With DFT (r2SCAN), we obtain for an In atom (bonded to 5 O; to 6 O without the defect; 3.67 Å from the defect) at an O vacancy holding one H (charge -1; as H on metal; the missing O was bonded to 1 Ga and 2 Zn; nearest metals Ga at 1.8 Å, Zn at 2.0 Å, Zn at 2.7 Å, Ga at 3.0 Å and Ga at 3.3 Å) in amorphous InGaZnO4 (cooled at 3 K/ps) (remark: not checked against measurements; a learned potential made the glass; metals trap two of the electrons, and in HSE06 such forms are almost never as stable as charge +1; includes a lasting rearrangement of the glass; without the cell's charged background, about 0.2 eV higher per unit of positive charge; with the core hole its sign may differ) an In 1s binding energy shift without final-state effects, relative to the In average in the defect-free film of 0.54 eV and an initial-state contribution to the In 1s binding energy shift, referenced to the same atom with no defect present of -0.07 eV.